DFT results

[DFT (r2SCAN)] Hf4Ni3Pd intermetallic in Pmm2: palladium electric field gradient (V_zz) = 13.0 ×10²¹ V/m², EFG asymmetry parameter η at the Pd site = 0.39, absolute value of the nuclear quadrupole coupling constant of palladium = 207 MHz, Pd NQR frequency ν_NQR (highest line) = 60.3 MHz
[DFT (r2SCAN)] Zr5NiRu4 in P4/mmm: Zr–Ni nearest-neighbor distance = 2.79 Å, Zr–Ru nearest-neighbor distance = 2.82 Å
[DFT (r2SCAN)] tungsten iron silicide WFe5Si4 in P4/mmm: d ln μ/d ln V of the magnetic moment μ = 8.78, bulk modulus of elasticity = 245 GPa
[GW (G0W0 from r2SCAN)] ordered CdGeAs1.5P0.5 in C2: theoretical band gap E_g = 0.77 eV
[hybrid DFT (HSE06)] Ba2S3 in Cm: theoretical minimum direct energy gap = 2.99 eV, theoretical E_g^SOC = 2.91 eV
[DFT (r2SCAN)] ScFeZn intermetallic in Imma: average Bader volume per Sc atom = 11.9 Å^3, average Bader volume per Fe atom = 17.6 Å^3, average Bader volume per Zn atom = 17.6 Å^3
[hybrid DFT (HSE06)] C14H28CdN2O12S2 in P-1: theoretical minimum direct energy gap = 5.21 eV, theoretical E_g^SOC = 5.20 eV
[DFT (r2SCAN)] strontium palladium iridium oxide Sr3PdIrO6 in C2/c, 193Ir Mössbauer spectroscopy: chemical isomer shift of Ir relative to iridium metal = -0.83 mm/s